First-principles data

Ba3Ni3Ga8 (Immm) by r²SCAN -> absorption cross section per unit volume of a small sphere in water from 400 to 700 nm 18 μm²/μm³, absorption cross section per unit volume of a small sphere in water from 700 to 1350 nm 5.5 μm²/μm³